Simulation summary

r²SCAN gives YSb3Si4As16Te12 (P1, no. 1) a crystal density of 4.64 g/cc, a decomposition energy ΔE_d (compound minus competing phases) of 6 meV atom⁻¹ and a crystal binding energy relative to isolated atoms of 3.06 eV/atom. r2SCAN+rVV10 gives TcSn7Ag15BSe8S16 (P1, no. 1) a computed electronic band gap of 0.38 eV. PBEsol, at the ground state's structure gives Cs2NaGdH6 (Fm-3m) an estimated E_C − E_5d(Ce³⁺) of 0.79 eV. r²SCAN gives Ga16CdY7 (P6/mmm, no. 191) a shear modulus of elasticity of 47 GPa and an E-modulus of 118 GPa. RPBE predicts that the (001) surface of Nb2N3 (P-4m2) (slab: large) has a RPBE adsorption energy of O of 1.15 eV. r2SCAN+rVV10 gives a (010)-oriented surface of Ga2In12MnMgLiAs16 (Fmm2, no. 42) a γ_surf of 0.72 J m⁻². r²SCAN predicts that tetragonal V2O5P has a bulk modulus K of 179 GPa. r²SCAN predicts that Al2Ga6ZnTi2Hf (P4/mmm, no. 123) has a shear modulus of elasticity of 57 GPa and an E-modulus of 145 GPa. HSE gives La2O6S (C2/c, no. 15) a formation energy from the elements of -2.84 eV/atom. r²SCAN gives TaNi4Bi (P4/nmm) a bulk modulus K of 73 GPa. r2SCAN+rVV10 gives InV4Ta12Se7 (P4mm, no. 99) a volume per atom of 17.9 A^3/atom. r²SCAN gives MgSeO4·3H2O (P213) (remark: with most of the surface rearranged) a mean specific surface energy of the Wulff polyhedron of 0.14 J m⁻², a dominant facet family's share of the equilibrium crystal shape (ECS) area of 100 %, a flatness of the minimum-surface-energy crystal shape of 1, a particle elongation (Gibbs–Wulff construction) of 1, a degree of sphericity of the equilibrium crystal habit of 0.81 and a formation energy of a 5 nm nanoparticle of -1.238 eV/atom. r2SCAN+U, at the ground state's structure gives La3Si6N11 (P4bm, no. 100) an estimated E_C − E_5d(Ce³⁺) of 0.55 eV. r2SCANh predicts that OsSn4Ti15O40 (P-1, no. 2) (remark: the magnetic order is undecided) has a highest magnetic moment on any atom of 0.98 Bohr magnetons and a magnetization of 0.04 T. r2SCAN+rVV10 gives Mg4Zn2As2Te3 (R-3m) a net spin moment of 0.00 Bohr magnetons per atom. r2SCAN with the RPA's correction gives a neutral vacancy on the N sublattice (V(N)) in Be2MgN2 (P-3m1, no. 164) a N vacancy formation energy with RPA correction of 6.74 eV. r²SCAN predicts that a (120)-oriented surface of GaInSb2 (Pna21, no. 33) has an ionization potential of 4.72 eV. r²SCAN predicts that Hf2LaN4 (Pnma, no. 62) has a volume per atom of 13.4 A^3/atom. r²SCAN predicts that Sc6BaSe9 (P-62m, no. 189) has a crystal density of 4.34 g/cc, a decomposition energy ΔE_d (compound minus competing phases) of 30 meV atom⁻¹, a crystal binding energy relative to isolated atoms of 5.06 eV/atom and a total density of states (TDOS) at E_F of 0.38 per eV per atom. r²SCAN predicts that Ca3ScAlSiS8 (P21/c) has a net spin moment of 0.00 Bohr magnetons per atom. r2SCAN+U gives UMnO4 (Cmmm, no. 65) a crystal density of 7.54 g/cc and a decomposition energy ΔE_d (compound minus competing phases) of -19 meV atom⁻¹. In the lab, UMnO4 (Imma) shows a density of 7.57 g/cm³ (X-ray density). r²SCAN gives SiO2 (I41/amd, no. 141) (remark: with most of the surface rearranged) a mean specific surface energy of the Wulff polyhedron of 0.69 J m⁻², a dominant facet family's share of the equilibrium crystal shape (ECS) area of 79 %, a flatness of the minimum-surface-energy crystal shape of 1, a particle elongation (Gibbs–Wulff construction) of 2.32, a degree of sphericity of the equilibrium crystal habit of 0.78 and a formation energy of a 5 nm nanoparticle of -2.868 eV/atom. Measurements on SiO2 (amorphous) find a mean surface energy of 0.26 J/m² (siloxane (Si-O-Si) surface). r2SCAN+U gives Mo11CoSr12O48 (C2, no. 5) (remark: the magnetic order is undecided) a net spin moment of 0.04 Bohr magnetons per atom. r²SCAN predicts that the (10-11) surface of La7AcZr6N14 (R-3) has a γ_surf of 1.07 J m⁻².